- ordered InTe$_{0.5}$Se$_{0.5}$ (space group P3m1, trigonal), P3m1 configuration, 0% heteroatomic pairs: HSE06+D3 energy relative to the P-6m2 order with 33% unlike pairs 0.018 meV/atom
- ordered GaTe$_{0.5}$Se$_{0.5}$ (space group P3m1, trigonal), P3m1 configuration, 0% heteroatomic pairs: r2SCAN+D3(BJ) energy relative to the P-6m2 order with 33% unlike pairs 0.607 meV/atom
- ZrNbGaC (space group P-6m2), P-6m2 order with 0% unlike pairs: HSE (remark: doubtful: it includes the strain energy of another functional's geometry) energy relative to the P-6m2 order with 33% unlike pairs 23.13 meV/atom